{"formula": "h-boron nitride", "case": "Si_B–C_N, at the measured lattice, charge +1, spin 1/2, about Cs symmetry, nucleus: B with 3 N at 1.44 to 1.46 Å, 2.79 Å from the atom with the most spin", "xc": "HSE06", "remark": "in a test radical the isotropic part was over 25% off the all-electron value", "principal ¹¹B hyperfine coupling constant of smallest magnitude [MHz]": -0.49, "¹¹B principal hyperfine component A2 (intermediate in magnitude) [MHz]": -1.82, "largest-magnitude principal value of A(¹¹B) [MHz]": -2.63, "core-polarization contribution to the ¹¹B isotropic hyperfine coupling constant [MHz]": -0.85}